DFT results

Formula; Space group; System; Functional; Remark; Ionization potential [eV]
Rb2S3(100) slab; Cmc21, No. 36; 15.1 Å thick film; PBE+D3(BJ); -; 4.0
YNbO4; P2/c; (001) surface, 5.3 Å film; PBE; -; 7.1
InSbTe3; R3m, No. 160; two-dimensional crystal, 2-layer-thick film; optB88-vdW; doubtful; 3.9
Si2CN4(100) slab; Aea2, No. 41; 11.1 Å thick film; PBE; -; 6.6
MgZnO2(11-20) slab; R-3m, No. 166; 6.0 Å thick film; PBEsol; -; 4.9
TiCrO4(100) slab; Pmn21, No. 31; 8.7 Å thick film; r2SCAN; -; 6.0
In2GaP3(010) slab; Imm2, No. 44; 12.1 Å thick film; HSE06@PBE; -; 5.5
Al5PAs4(11-20) slab; R3m, No. 160; 6.0 Å thick film; PBEsol; -; 5.3